{"formula": "initially clean w-ZnO(10-10) with 11.9 × 10¹⁴ adsorbed H atoms/cm²", "case": "simulation cell with a 1.34 nm² cross-section parallel to the surface", "xc": "r2SCAN+rVV10", "remark": "a rebuilt layer, which a real surface needn't reach; from a provisional projection", "average ICOHP of uncleaved zinc–oxygen back bonds before the surface is modified (raised surface Zn with 2 added H attached) [eV]": -2.42, "post-modification average ICOHP of the intact back-bonds to O from a raised surface Zn coordinated to 2 added H [eV]": -2.08}